## hydroxylated α-Al2O3(0001), with 15.3 bridging OH per nm², C atom (in C2H6AlO; bonded to 3 H and O) of the adsorbed product of the step O-AlMe2* + H2O2 → O-AlMe(OMe)* + H2O (earlier: AlMe3 monomer binds at O-H and loses Me as CH4), coverage 0.73 per nm²
HSE06 ΔSCF on r2SCAN+rVV10 geometries results
remark: not checked against measurements; the product may have lower forms
C 1s core-level shift with respect to C bound to 3 H and Al in gaseous TMA: 1.01 eV

## SiO2 on the {0001} faces of 4H-SiC, C atom (bonded to 1 B at 1.66 Å and 3 Si at 1.88 to 1.98 Å; bonded to the added B; 1.3 Å into the 4H-SiC from the interface at the Si face (0001) of 4H-SiC) at a Si dangling bond (backed by three C) with B in place of the Si (charge 0; 1.2 Å into the 4H-SiC from the interface at the Si face (0001) of 4H-SiC) in a stack
PBEsol ΔSCF on HSE06 geometries results
remark: atoms' shifts narrowly missed their lab check; one small model of the interface
C 1s core-level shift (CLS) referenced to the average binding energy inside the 4H-SiC with the defect absent: 0.38 eV
carbon 1s chemical shift excluding final-state screening, referred to the average photoemission line inside the defect-free SiC (4H polytype): 0.36 eV
total minus initial-state C 1s core-level shift, both referenced to the mean line inside defect-free 4H-SiC: 0.02 eV